Computed values

Hf4Se (space group Pm-3m) by MACE-MPA-0 (machine-learned potential) → enthalpy of formation 0.03 eV atom⁻¹